According to RPBE, a Ge dangling bond (backed by three Ge) near the interface of HfO2 on Ge(001) (0.7 Å into the Ge from interface 2, the lower (001) face of Ge against HfO2, total charge 0, reaction: among the atoms of Ge• + HCl, a step that breaks Ge-Ge, Hf-O and O-H and forms Ge-H and Hf-Cl) (remark: one path at one site in one model; a more direct path may be much lower; more than one step, with one saddle converged; r2SCAN's zero-point terms may not suit the hybrids; not checked against measurements) has an energy of the transition state with respect to the neutral dangling bond plus free HCl of 1.44 eV.

At the r2SCAN+rVV10 level, an unsaturated bond on a Si atom bonded to three other Si atoms, close to the interface of HfSiO4 on Si(001) (0.6 Å into the Si from interface 1, the upper (001) face of Si against HfSiO4, total charge 0, reaction: among the atoms of Si• + HCl, a step that breaks Cl-H and forms Si-H) (remark: one path at one site in one model; a more direct path may be much lower; not checked against measurements) shows an energy of the transition state with respect to the neutral dangling bond plus free HCl of 0.21 eV.